DFT results

According to vdW-DF-cx, Zr₃ZnN [Cmcm] has a calculated band-gap energy of 0.00 eV. At the HSE06 level, a Bi₂S₂Se(0 1 0) slab [Immm] (slab thickness = 11.1 Å) shows a calculated band-gap energy of 1.57 eV. At the HSE06 level, the (110) surface of RhCoZnAl [F-43m] (6.2 Å film) shows a calculated band-gap energy of 0.00 eV. At the MS-B86bl level, a (111) film of Sr2Rh (about 8 Å thick) shows a calculated band-gap energy of 0.00 eV. According to r2SCAN, a NpCl₃(0001) slab [P6₃/m] (slab thickness = 4.2 Å) has a calculated band-gap energy of 1.61 eV. According to HISS, a Zr₆GeBi₂(101̄0) slab [P6̄2m] (slab thickness = 6.6 Å) has a calculated band-gap energy of 0.00 eV. At the HISS+SOC level, Ti₂TaMo₂ [R3̄m] shows a calculated band-gap energy of 0.00 eV. According to HSE06, an Ag₃Cu₂(1 1 0) slab [P4mm] (slab thickness = 8.1 Å) has a calculated band-gap energy of 0.00 eV. According to HSE06, SrLa2P [R3m] has a calculated band-gap energy of 0.00 eV. At the LDA level, TaMnNi3Rh3 [Amm2] shows a calculated band-gap energy of 0.00 eV. According to HSE06, CaAl₂Te₄ [P4/nbm] has a calculated band-gap energy of 1.98 eV. At the N12 level, CsRbLa2O4 [P-6m2] shows a calculated band-gap energy of 3.24 eV. At the N12-SX level, Hg3ZnSe4 [I-42m] shows a calculated band-gap energy of 0.29 eV. At the HSE06 level, an AgZnAsO₄(1 0 0) slab [I4̄] (slab thickness = 7.5 Å) shows a calculated band-gap energy of 2.79 eV. According to HSE12, a Hf₂FeCu(1 1 0) slab [P4/mmm] (slab thickness = 8.8 Å) has a calculated band-gap energy of 0.00 eV. According to r2SCAN+SOC, Pb8Te [I4/mmm] has a calculated band-gap energy of 0.00 eV. At the HSEsol level, VAu3 [Pm-3m] shows a calculated band-gap energy of 0.00 eV. According to r2SCAN, the (11-20) surface of Sr3Ca5 [R-3m] (8.0 Å film) has a calculated band-gap energy of 0.00 eV. According to HSE06, a Mn₂AlO₆(101̄0) slab [P3̄1m] (slab thickness = 16.3 Å) (remark: doubtful) has a calculated band-gap energy of 0.45 eV. According to optB88-vdW, a Mg₂Sc₂Ir₄B(1 0 1) slab [I4/mmm] (slab thickness = 9.4 Å) has a calculated band-gap energy of 0.00 eV. At the HSE06+D3 level, a sheet of ZrS₂IBr [P1̄] (1 monolayer) shows a calculated band-gap energy of 2.46 eV. According to HSE06, a (001) film of Na₂TiO₃ (approximately 8 Å thick) has a calculated band-gap energy of 4.84 eV. At the HSE06 level, Nb₃Ru₃GeSi₂ [P6̄2m] shows a calculated band-gap energy of 0.00 eV. At the TASK level, an ordered Cd₀.₈Hg₀.₂Se₀.₂Te₀.₈(0 1 0) slab [Imm2] (slab thickness = 11.4 Å) shows a calculated band-gap energy of 1.56 eV.